4H-silicon carbide, Al$_{Si}$–B$_{Si}$, 4H polytype, charge state -1, point group Cs by HSE06 at r2SCAN's lattice => ⟨d(B–C)⟩ over 3 C neighbors of the defect B 1.638 Å